Computed values

- Y2Ni3IrSi4 (space group P-4m2): DFT (r2SCAN) field gradient Vzz (Y) 2.24 ×10²¹ V/m², field gradient's asymmetry (Y) 0.36
- BaSrGe3 (space group Cmcm): DFT (r2SCAN) formation energy -0.61 eV/atom
- Mg6Rh2Cu (space group P42/mnm): DFT (r2SCAN) bulk modulus 77 GPa
- Mn7SbO8(AsO4) (space group Imma): r2SCAN+U nearest neighbours (As–O) 1.70 Å, nearest neighbours (Sb–O) 1.99 Å, nearest neighbours (Mn–O) 2.03 Å